First-principles data

## La4Ti3O12 (lanthanum titanium oxide) in R-3, #148
DFT-r2SCAN results
κL along the highest-κ direction at room temperature (r2SCAN, BTE): 2.85 W/(m K)

## Sr3Ge2O7 in I4/mmm, #139, temperature: 300
DFT-r2SCAN results
κL along the highest-κ direction at room temperature (r2SCAN, BTE): 9.10 W/(m K)
average lattice thermal conductivity κL at room temperature without isotope scattering (Boltzmann transport equation, r2SCAN): 7.83 W/(m K)
4-phonon to total scattering rate ratio for heat-carrying modes (phonon BTE, r2SCAN, 300 K): 5.9 %
r2SCAN BTE mean free path Λ50 at 50% thermal conductivity accumulation at room temperature: 31.9 nm
κL along a at room temperature (BTE, r2SCAN): 9.10 W/(m K)
lattice thermal cond. κ_latt ∥ b (T = 300 K, r2SCAN, Boltzmann eq.): 9.10 W/(m K)

## Mg2ZnBN3 in P63/mmc, #194
DFT-r2SCAN results
κL along the highest-κ direction at room temperature (r2SCAN, BTE): 38.31 W/(m K)

## In7GaAs8 (indium gallium arsenide) in F-43m, #216
r²SCAN+rVV10 results
κL along the highest-κ direction at room temperature (r2SCAN, BTE): 17.34 W/(m K)

## Rb2PdO2 (rubidium palladium oxide) in Immm, #71
DFT-r2SCAN results
κL along the highest-κ direction at room temperature (r2SCAN, BTE): 11.76 W/(m K)

## TiSn9O20 in C2/m
r²SCAN+rVV10 results
κL along the highest-κ direction at room temperature (r2SCAN, BTE): 28.67 W/(m K)

## Ti5Al2CN2 in R3m, #160, temperature: 300
DFT-r2SCAN results
remark: without scattering by electrons; metallic, and in good metals electrons carry most of the heat; the lattice part leaves out scattering by electrons, so may be too high
κL along the highest-κ direction at room temperature (r2SCAN, BTE): 38.69 W/(m K)
average lattice thermal conductivity κL at room temperature without isotope scattering (Boltzmann transport equation, r2SCAN): 33.28 W/(m K)
κL along a at room temperature (BTE, r2SCAN): 38.69 W/(m K)
lattice thermal cond. κ_latt ∥ b (T = 300 K, r2SCAN, Boltzmann eq.): 38.69 W/(m K)
c-axis lattice thermal conductivity at room temperature from the Boltzmann transport equation with r2SCAN: 15.05 W/(m K)

## Ga2GeTe in I-42d
r²SCAN+rVV10 results
κL along the highest-κ direction at room temperature (r2SCAN, BTE): 11.05 W/(m K)

## rhombohedral ZnIn2S4 in R3m
r²SCAN+rVV10 results
κL along the highest-κ direction at room temperature (r2SCAN, BTE): 5.43 W/(m K)

## stannite-type CuZn2InSe4
r²SCAN+rVV10 results
κL along the highest-κ direction at room temperature (r2SCAN, BTE): 8.79 W/(m K)

## BaAs (barium arsenide) in P-62m, #189
DFT-r2SCAN results
κL along the highest-κ direction at room temperature (r2SCAN, BTE): 2.23 W/(m K)

## Mg2Co3AlS8 (magnesium cobalt aluminum sulfide) in R-3m, #166
DFT-r2SCAN results
κL along the highest-κ direction at room temperature (r2SCAN, BTE): 18.73 W/(m K)
increase in κL from natural abundance to isotopically pure at room temperature in r2SCAN: 1.43 %

## AlN (aluminum nitride)
DFT-r2SCAN results
κL along the highest-κ direction at room temperature (r2SCAN, BTE): 341.64 W/(m K)

## ZnBeGe2N4 in Pc, #7, temperature: 300
DFT-r2SCAN results
κL along the highest-κ direction at room temperature (r2SCAN, BTE): 45.23 W/(m K)
average lattice thermal conductivity κL at room temperature without isotope scattering (Boltzmann transport equation, r2SCAN): 47.88 W/(m K)
4-phonon to total scattering rate ratio for heat-carrying modes (phonon BTE, r2SCAN, 300 K): 2.2 %
r2SCAN BTE mean free path Λ50 at 50% thermal conductivity accumulation at room temperature: 231.1 nm
κL along a at room temperature (BTE, r2SCAN): 40.41 W/(m K)
lattice thermal cond. κ_latt ∥ b (T = 300 K, r2SCAN, Boltzmann eq.): 43.50 W/(m K)

## CsLaZnTe3 (cesium lanthanum zinc telluride) in Cmcm, #63
DFT-r2SCAN results
κL along the highest-κ direction at room temperature (r2SCAN, BTE): 1.14 W/(m K)

## CoSbS in P213, #198
r²SCAN+rVV10 results
κL along the highest-κ direction at room temperature (r2SCAN, BTE): 16.38 W/(m K)